DFT results

compound; space group; case; functional; result
IGZO (InGaZnO₄); P2/m; Li(Zn), Ga and Zn ordered in rows, charge +1, spin 1, about C1 symmetry; r²SCAN on HSE06 geometries; "total spin population on the Ga atoms -0.04 electrons; total spin population on the In atoms -0.01 electrons; total spin population on the Li atoms -0.01 electrons; total spin population on the O atoms 2.00 electrons; total spin population on the Zn atoms 0.06 electrons"
wurtzite gallium nitride; P6₃mc; P(N), +1 charge state, S = 1/2, symmetry close to C1; PBEsol on HSE06 geometries; "total spin population on the Ga atoms 0.07 electrons; total spin population on the N atoms 0.73 electrons; total spin population on the P atoms 0.20 electrons"